First-principles data

Task: estimate the transition-state theory on r2SCAN+rVV10 result for HfI4 adsorbed on AlN(0001), with NH2 on three in four of the top Al atoms and NH3 on the rest (1.00 nm² cell) (remark: not checked against measurements; the polar slab has an unscreened field).
Answer: Arrhenius activation energy of molecular desorption at 250 °C 1.57 eV, log10 of the prefactor of molecular desorption in s⁻¹ at 250 °C 19.4, common logarithm of k_des in s⁻¹ for the molecularly adsorbed species leaving intact at 150 °C 0.8, common logarithm of k_des in s⁻¹ for the molecularly adsorbed species leaving intact at 250 °C 4.3, common logarithm of k_des in s⁻¹ for the molecularly adsorbed species leaving intact at 350 °C 6.7 and common logarithm of k_des in s⁻¹ for the molecularly adsorbed species leaving intact at 450 °C 8.5

Q: What does GGA-PBEsol give for wz-Ga0.75Sc0.25N with a cation-site Y concentration of 16.7% (cell relaxed to zero stress, single Ga28Sc12Y8N48 SQS, all units switched together via the layered hexagonal phase) (remark: not checked against measurements)?
A: The ΔE_sw (switching barrier) is 143.1 meV per formula unit and the E_reversed − E_initial (dopants fixed in place) is -3.3 meV per formula unit.

Task: estimate the r2SCAN+rVV10 result for the reaction Mo(NMe2)4 → C8H23MoN4* + H* (by C-H scission; Mo(NMe2)4 = tetrakis(dimethylamido)molybdenum) at a full inhibitor layer of acetic acid (bound by AcOH → C2H3O* + O* + ½ H2; 3.9 per nm²) on clean (110) surface of molybdenum (supercell area of 1.54 nm²) (remark: an unconfirmed saddle).
Answer: r‡(C–H) for the reacting atoms 1.69 Å, r‡(H–Mo) for the reacting atoms 2.12 Å and r‡(C–Mo) for the reacting atoms 3.23 Å

Q: What does r²SCAN give for Si (Fd-3m) ([100] tensile test at a constant confining pressure of 4 GPa, other stresses relaxed, stress and strain measured from the hydrostatically compressed state)?
A: The minimum eigenvalue of the acoustic tensor at 22.5% tensile strain is 2.6 GPa.

Task: estimate the HSE06 result for Ta-site B (BTa) in orthorhombic Ta3N5 (site 8f (6 × N, mean bond length 2.09 Å)) (remark: this charge state isn't settled).
Answer: shortest B–N bond length, q = +4 1.45 Å, B displacement from the ideal lattice site, charge state +4 1.07 Å, shortest B–N bond length, q = -2 1.47 Å and B displacement from the ideal lattice site, charge state -2 1.04 Å

Q: What does optB88-vdW//rev-vdW-DF2 give for HCl adspecies on the Si-terminated (011) surface of IrSi (cell axes b < a < c) (remark: the same calculation in rev-vdW-DF2 missed its lab check)?
A: The E_ad (negative = bound) is -0.36 eV.

Q: What does r²SCAN give for ZrO2:(In,Nb) in the polar Pca2₁ phase, on 6.25% and 6.25% of cation sites respectively (no applied stress, Zr28In2Nb2O64 quasirandom supercell (one configuration), homogeneous reversal via polar-spacer layer interchange) (remark: not checked against measurements)?
A: The E_reversed − E_initial (dopants fixed in place) is 1.6 meV per formula unit and the half the switched polarization along c is 51.3 μC/cm².

Q: What does RPBE on rescaled r2SCAN geometries give for a free-standing 0.68 nm thick (110) film of WSi2 (I4/mmm) (3 atomic layers, with 5.6 H atoms/nm² adsorbed in an ordered layer on the top face, 300 K, current along [1-10]) (remark: not checked against measurements)?
A: The width-normalized ballistic conductance is 3.81 G₀/nm, the Sharvin conductance per unit area is 0.429 ×10¹⁵ S/m², the ballistic conductance per unit area normalised by its bulk value is 3.23, the conductivity relative to bulk at the same constant relaxation time is 1.11 and the ballistic conductance normalised by that of the bare film for the same transport direction is 0.521.